bare (100)-oriented germanium surface with asymmetric dimers in a primitive (2×2) pattern, surface Ge atom (bonded to 3 Ge, and to N of the adsorbate; 0.5 Å below the adsorbate-free surface's top heavy atom; one of 2 alike) beside the adsorbed product of the step Zr(NMe2)4 → Zr(NMe2)3* + NMe2*, coverage 0.78 per nm²
functional: r2SCAN+rVV10
remark: the product may have lower forms
minimum Ge–Ge bond length: 2.45 Å
longest Ge–Ge bond: 2.50 Å
r(Ge_surf–N_ads): 1.88 Å